DFT results

* BaSrO2 (space group P4/mmm), at 6 GPa: DFT-PBEsol a 3.712 Å, c-axis lattice parameter 5.245 Å, mass density 5.902 g/cm^3, nearest-neighbor distance averaged over all atoms 2.623 Å, shortest center-to-vertex distance in the Ba coordination polyhedron 2.623 Å, maximum first-shell Ba–neighbour separation r<sub>max</sub> 2.625 Å
* BiSbSe<sub>2</sub>Te (space group C2/m, No. 12), -1% strain applied along the [001] axis: PBE+D3(BJ) a 19.45 Å, unit-cell edge length b 4.179 Å, c-axis lattice parameter 7.162 Å, mass density 7.089 g/cm^3, nearest-neighbor distance averaged over all atoms 2.883 Å, shortest center-to-vertex distance in the Te coordination polyhedron 3.162 Å